## Ge5SiN8 [R-3m]
DFT (LDA) results
electron band mass: 0.39 m0

## B6N5P [R3], -3.6% biaxial strain in the (0001) plane
GLLB-SC results
electron band mass: 0.41 m0

## CdZnSi2O6 [R3]
DFT-PBEsol results
electron band mass: 0.31 m0

## PbPdS2 [Imma]
DFT-r2SCAN results
electron band mass: 0.33 m0

## trigonal PbMg₂Se₃ [P3̄m1, No. 164]
DFT-PBEsol results
electron band mass: 0.26 m0

## tetragonal CsP₄F₁₃ [I4̄, No. 82]
DFT-r2SCAN results
electron band mass: 5.56 m0

## YTlOSe [Pmm2]
DFT-PBE results
electron band mass: 0.45 m0

## tetragonal ScGa₂AlN₄ [P4̄2m, No. 111]
GLLB-SC results
electron band mass: 0.28 m0

## trigonal MgSiN₂ [P3m1, No. 156]
PBE+D3(BJ) results
electron band mass: 0.28 m0

## Sc2GaAlO6 [P-6m2], -3% biaxial strain in the (0001) plane, other dimensions held
DFT-r2SCAN results
electron band mass: 0.64 m0

## Ga₄SeS₃, two-dimensional (2D) nanosheet, uniaxial strain of -1.6% in the sheet plane, transverse to the shortest primitive vector
DFT (LDA) results
electron band mass: 0.29 m0

## AlN, +1% axial strain in the [0001] direction
mBJ results
electron band mass: 0.33 m0

## monoclinic ZrTiCl₈ [P2, No. 3], +1.5% (001) biaxial strain
r2SCAN+D3(BJ) results
remark: doubtful
electron band mass: 5.94 m0

## rhombohedral Na₅Cl₄Br [R3̄m, No. 166], +2.4% (0001) biaxial strain
DFT (LDA) results
electron band mass: 0.36 m0

## ZnMn3O7 [R-3], +1% biaxial strain in the (0001) plane
DFT-PBEsol results
remark: doubtful
electron band mass: 4.70 m0

## orthorhombic SiSe₂ [Ibam, No. 72], (100)-plane biaxial strain: +3%, cell clamped out of plane
GLLB-SC results
electron band mass: 0.80 m0